compound & system & theory & remark & result \\
\hline
isolated neutral Ar–Ni diatomic system & μ < 0 if Ni is δ−, lowest-energy electronic solution found & scalar-relativistic r2SCAN & - & net electric dipole at a pair distance of 0.5 Å -1.94 D; net electric dipole at a pair distance of 0.6 Å -2.78 D; net electric dipole at a pair distance of 0.7 Å -1.85 D; net electric dipole at a pair distance of 0.8 Å -0.18 D; net electric dipole at a pair distance of 0.9 Å 1.18 D; net electric dipole at a pair distance of 1 Å 1.96 D \\
isolated neutral He–B diatomic system & μ < 0 if B is δ−, lowest-energy electronic solution found & scalar-relativistic r2SCAN & - & net electric dipole at a pair distance of 0.05 Å 0.02 D; net electric dipole at a pair distance of 0.07 Å 0.07 D; net electric dipole at a pair distance of 0.1 Å 0.33 D; net electric dipole at a pair distance of 0.125 Å -0.46 D; net electric dipole at a pair distance of 0.15 Å -0.65 D; net electric dipole at a pair distance of 0.2 Å -1.05 D \\
gaseous InMe(OH2) & name: aqua(methyl)indium & ωB97M-V without VV10//ωB97X-D3(BJ) & - & dipole moment μ 2.71 D \\
gaseous NbO2F & name: fluorodioxoniobium & ωB97M-V without VV10//ωB97X-D3(BJ) & - & dipole moment μ 4.50 D \\
gaseous W(NHSi(NH2)3)Cl4 & - & ωB97X-D3(BJ) & - & μ 8.13 D \\
gaseous [ZnHMe]2 & - & PBE0-D3(BJ) & - & molecular dipole moment 0.00 D; HOMO level -7.46 eV; calculated frontier orbital energy gap 5.96 eV; zero-point correction 220.9 kJ mol⁻¹; standard molar entropy at 298 K 380 J/(mol K); harmonic vibrational frequency of the most intense IR band 1115 cm-1 \\
gaseous CoH(Si(OSiH3)3)Cp(CO) & - & ωB97X-D3(BJ) & - & μ 3.15 D \\
gaseous GaBr3(NCMe) & NCMe: acetonitrile & PBE0-D3(BJ) & - & molecular dipole moment 9.29 D; HOMO level -7.68 eV; calculated frontier orbital energy gap 6.45 eV; zero-point correction 130.5 kJ mol⁻¹; standard molar entropy at 298 K 459 J/(mol K); harmonic vibrational frequency of the most intense IR band 322 cm-1 \\
an isolated pair of neutral Li and Ge atoms & lowest electronic state found, positive if the Ge end is positive & scalar-relativistic r2SCAN & - & net electric dipole at a pair distance of 0.07 Å -0.84 D; net electric dipole at a pair distance of 0.1 Å -0.65 D; net electric dipole at a pair distance of 0.125 Å -0.49 D; net electric dipole at a pair distance of 0.15 Å -0.44 D; net electric dipole at a pair distance of 0.2 Å -0.56 D; net electric dipole at a pair distance of 0.25 Å -0.76 D \\
isolated neutral Ne–Cr diatomic system & μ < 0 if Cr is δ−, lowest-energy electronic solution found & scalar-relativistic r2SCAN & - & net electric dipole at a pair distance of 2.6 Å -0.91 D; net electric dipole at a pair distance of 2.8 Å -0.64 D \\
an isolated pair of neutral Xe and Cs atoms & lowest electronic state found, positive if the Cs end is positive & scalar-relativistic r2SCAN & - & net electric dipole at a pair distance of 0.8 Å 0.21 D; net electric dipole at a pair distance of 0.9 Å 0.30 D; net electric dipole at a pair distance of 1 Å 0.40 D; net electric dipole at a pair distance of 1.1 Å 0.47 D; net electric dipole at a pair distance of 1.2 Å 0.67 D; net electric dipole at a pair distance of 1.3 Å 0.01 D \\
gaseous WO(CH3O)Cl3 & - & ωB97X-D3(BJ) & - & μ 3.78 D \\
gaseous PtBr2 & name: platinum dibromide & ωB97M-V without VV10//ωB97X-D3(BJ) & - & dipole moment μ 0.00 D \\
isolated neutral La–Hg diatomic system & μ < 0 if Hg is δ−, lowest-energy electronic solution found & scalar-relativistic r2SCAN & - & net electric dipole at a pair distance of 0.4 Å -3.12 D; net electric dipole at a pair distance of 0.45 Å -4.46 D; net electric dipole at a pair distance of 0.5 Å -4.62 D; net electric dipole at a pair distance of 0.6 Å -3.14 D; net electric dipole at a pair distance of 0.7 Å -1.07 D; net electric dipole at a pair distance of 0.8 Å 1.70 D \\
gaseous Ge(CF3) & name: (trifluoromethyl)germanium & ωB97M-V without VV10//ωB97X-D3(BJ) & - & dipole moment μ 2.49 D \\
gaseous GeHFCl2 & name: dichlorofluorogermane & ωB97M-V without VV10//ωB97X-D3(BJ) & - & dipole moment μ 1.90 D \\
gaseous WO2(OiPr)2 & - & PBE0-D3(BJ) & - & molecular dipole moment 3.15 D; HOMO level -8.36 eV; calculated frontier orbital energy gap 7.33 eV; zero-point correction 533.9 kJ mol⁻¹; standard molar entropy at 298 K 513 J/(mol K); harmonic vibrational frequency of the most intense IR band 1143 cm-1 \\
gaseous SiH2BrCl & - & ωB97X-D3(BJ) & - & μ 1.20 D \\
gaseous GaC6H16NO, the monomer of Ga2(dmae)2(Me)4 & from the crystal with space group Pna21, hypothetical packing copied from the In analogue & rev-vdW-DF2 & - & μ 4.75 D; lowest normal-mode frequency (harmonic) 34 cm-1 \\
gaseous RuMe(CO) & name: carbonyl(methyl)ruthenium & ωB97M-V without VV10//ωB97X-D3(BJ) & - & dipole moment μ 3.52 D \\
isolated neutral Cl–Pt diatomic system & μ < 0 if Pt is δ−, lowest-energy electronic solution found & scalar-relativistic r2SCAN & - & net electric dipole at a pair distance of 0.3 Å 1.03 D; net electric dipole at a pair distance of 0.35 Å 1.94 D; net electric dipole at a pair distance of 0.4 Å 2.48 D; net electric dipole at a pair distance of 0.45 Å 2.69 D; net electric dipole at a pair distance of 0.5 Å 2.48 D; net electric dipole at a pair distance of 0.6 Å 1.47 D \\
gaseous GaMe(OH)2 & name: dihydroxo(methyl)gallium & ωB97M-V without VV10//ωB97X-D3(BJ) & - & dipole moment μ 2.36 D \\
gaseous HfCl4(NHMe2) & - & PBE0-D3(BJ) & - & molecular dipole moment 5.91 D; HOMO level -8.70 eV; calculated frontier orbital energy gap 7.03 eV; zero-point correction 265.1 kJ mol⁻¹; standard molar entropy at 298 K 479 J/(mol K); harmonic vibrational frequency of the most intense IR band 366 cm-1 \\
gaseous AlMe2Cl(NH3) & - & PBE0-D3(BJ) & - & molecular dipole moment 5.61 D; HOMO level -7.14 eV; calculated frontier orbital energy gap 6.18 eV; zero-point correction 293.2 kJ mol⁻¹; standard molar entropy at 298 K 400 J/(mol K); harmonic vibrational frequency of the most intense IR band 741 cm-1 \\
gaseous [HfCl4]2 & - & PBE0-D3(BJ) & - & molecular dipole moment 0.00 D; HOMO level -9.47 eV; calculated frontier orbital energy gap 6.81 eV; zero-point correction 27.3 kJ mol⁻¹; standard molar entropy at 298 K 584 J/(mol K); harmonic vibrational frequency of the most intense IR band 384 cm-1 \\
gaseous MoO(SiH2Cl)Cl2 & - & ωB97X-D3(BJ) & - & μ 1.13 D \\
isolated neutral V–Sb diatomic system & μ < 0 if Sb is δ−, lowest-energy electronic solution found & scalar-relativistic r2SCAN & - & net electric dipole at a pair distance of 0.25 Å 0.21 D; net electric dipole at a pair distance of 0.3 Å 1.99 D; net electric dipole at a pair distance of 0.35 Å 2.01 D; net electric dipole at a pair distance of 0.4 Å 0.77 D; net electric dipole at a pair distance of 0.45 Å -0.08 D; net electric dipole at a pair distance of 0.5 Å -4.81 D \\
gaseous IrOI2 & name: diiodooxoiridium & ωB97M-V without VV10//ωB97X-D3(BJ) & - & dipole moment μ 1.06 D \\
gaseous ZnC7H14O, the monomer of Zn4(C5H9O)4(Et)4 (C5H9O has SMILES [O-]C1CCCC1) & from the crystal with space group P21, 2 formula units per primitive cell & rev-vdW-DF2 & - & μ 1.57 D \\
gaseous TeMe(vinyl) & name: methyl(vinyl)tellurium & ωB97M-V without VV10//ωB97X-D3(BJ) & - & dipole moment μ 0.93 D \\
gaseous [V(NH2)4]2 & - & PBE0-D3(BJ) & a ground state's spin is unsure & molecular dipole moment 0.04 D; HOMO level -6.11 eV; calculated frontier orbital energy gap 4.72 eV; zero-point correction 547.9 kJ mol⁻¹; standard molar entropy at 298 K 531 J/(mol K); harmonic vibrational frequency of the most intense IR band 755 cm-1 \\
gaseous In(C5H10NOS)3 (C5H10NOS has SMILES CCN(CC)C(=O)[S-]) & from the crystal with space group P-1, 2 formula units per primitive cell & rev-vdW-DF2 & - & μ 1.55 D; lowest normal-mode frequency (harmonic) 10 cm-1; In-O bond length (avg.) 2.278 Å; In-S bond length (avg.) 2.566 Å \\